kesterite-type ZnAg₂GeS₄, temperature: 900, bands: hse06, carriers: electrons, doping: 19 by phonons at Γ and the response to a field (r²SCAN) -> zero-frequency dielectric constant ε(0) given to AMSET 9.2, effective phonon energy for polar optical scattering 34 meV
Mg₅Te₄S (I-4), temperature: 600, bands: hse06, carriers: electrons, doping: 19 by phonons at Γ and the response to a field (r²SCAN+rVV10) -> zero-frequency dielectric constant ε(0) given to AMSET 7.2, effective phonon energy for polar optical scattering 39 meV
ScCuBa₂O₄ (P4/mmm) by phonons at Γ and the response to a field (r²SCAN+U) -> zero-frequency dielectric constant ε(0) given to AMSET 18.2, effective phonon energy for polar optical scattering 47 meV
Sr₃CoC₃N₃ (P6₃/m) by phonons at Γ and the response to a field (r²SCAN) -> zero-frequency dielectric constant ε(0) given to AMSET 11.9, effective phonon energy for polar optical scattering 37 meV
Pd₃Nb₂Se₈ (Pbam) by phonons at Γ and the response to a field (r²SCAN+rVV10) -> zero-frequency dielectric constant ε(0) given to AMSET 16.4, effective phonon energy for polar optical scattering 17 meV
CdSiP₂ (I-42d), temperature: 300, bands: hse06, carriers: holes, doping: 19 by phonons at Γ and the response to a field (r²SCAN) -> zero-frequency dielectric constant ε(0) given to AMSET 12.1, effective phonon energy for polar optical scattering 38 meV
AlHg₂CuTe₄ (Pmn2₁) by phonons at Γ and the response to a field (r²SCAN+rVV10) -> zero-frequency dielectric constant ε(0) given to AMSET 15.4, effective phonon energy for polar optical scattering 12 meV
tetradymite-type Sb₂Te₂S, temperature: 600, bands: hse06, carriers: holes, doping: 19 by phonons at Γ and the response to a field (r²SCAN) -> zero-frequency dielectric constant ε(0) given to AMSET 105.9, effective phonon energy for polar optical scattering 23 meV
PdBiSbO₆ (P312) by phonons at Γ and the response to a field (r²SCAN) -> zero-frequency dielectric constant ε(0) given to AMSET 23.4, effective phonon energy for polar optical scattering 40 meV
Ta₂Bi₂CaO₉ (Cmc2₁) by phonons at Γ and the response to a field (r²SCAN) -> zero-frequency dielectric constant ε(0) given to AMSET 60.0, effective phonon energy for polar optical scattering 58 meV
TiCu₂Se₃ (C2/m) by phonons at Γ and the response to a field (r²SCAN+rVV10) -> zero-frequency dielectric constant ε(0) given to AMSET 22.5, effective phonon energy for polar optical scattering 27 meV
Be₃ZnTe₄ (I-42m), temperature: 600, bands: hse06, carriers: electrons, doping: 19 by phonons at Γ and the response to a field (r²SCAN+rVV10) -> zero-frequency dielectric constant ε(0) given to AMSET 8.8, effective phonon energy for polar optical scattering 40 meV
GaZnAgTe₃ (Cm) by phonons at Γ and the response to a field (r²SCAN) -> zero-frequency dielectric constant ε(0) given to AMSET 12.0, effective phonon energy for polar optical scattering 23 meV
ZnAg₂SiTe₄ (I-4) by phonons at Γ and the response to a field (r²SCAN+rVV10) -> zero-frequency dielectric constant ε(0) given to AMSET 11.1, effective phonon energy for polar optical scattering 22 meV
In₂Te₂S (Cc) by phonons at Γ and the response to a field (r²SCAN+rVV10) -> zero-frequency dielectric constant ε(0) given to AMSET 12.3, effective phonon energy for polar optical scattering 18 meV
HfCu₄Se₄ (I-42m) by phonons at Γ and the response to a field (r²SCAN) -> zero-frequency dielectric constant ε(0) given to AMSET 9.3, effective phonon energy for polar optical scattering 23 meV
chalcopyrite CdGeP₂ (I-42d) by phonons at Γ and the response to a field (r²SCAN) -> zero-frequency dielectric constant ε(0) given to AMSET 13.2, effective phonon energy for polar optical scattering 38 meV
AsSe2 (P21), temperature: 600, bands: hse06, carriers: electrons, doping: 19 by phonons at Γ and the response to a field (r²SCAN+rVV10) -> zero-frequency dielectric constant ε(0) given to AMSET 14.2, effective phonon energy for polar optical scattering 16 meV
Sc3InS6 (I41/amd), temperature: 600, bands: hse06, carriers: electrons, doping: 19 by phonons at Γ and the response to a field (r²SCAN) -> zero-frequency dielectric constant ε(0) given to AMSET 13.1, effective phonon energy for polar optical scattering 43 meV
U₂BaO₇ (I4₁/amd) by phonons at Γ and the response to a field (r²SCAN) -> zero-frequency dielectric constant ε(0) given to AMSET 17.6, effective phonon energy for polar optical scattering 39 meV
GaTlTe₂ (I4/mcm) by phonons at Γ and the response to a field (r²SCAN) -> zero-frequency dielectric constant ε(0) given to AMSET 34.8, effective phonon energy for polar optical scattering 8 meV
GaCu₂BS₄ (I-4), temperature: 600, bands: hse06, carriers: holes, doping: 19 by phonons at Γ and the response to a field (r²SCAN+rVV10) -> zero-frequency dielectric constant ε(0) given to AMSET 9.5, effective phonon energy for polar optical scattering 43 meV
chalcopyrite AgInSe2 (I-42d), temperature: 900, bands: hse06, carriers: electrons, doping: 19 by phonons at Γ and the response to a field (r²SCAN) -> zero-frequency dielectric constant ε(0) given to AMSET 11.5, effective phonon energy for polar optical scattering 23 meV
Mg₂BaO₃ (Immm) by phonons at Γ and the response to a field (r²SCAN) -> zero-frequency dielectric constant ε(0) given to AMSET 15.3, effective phonon energy for polar optical scattering 54 meV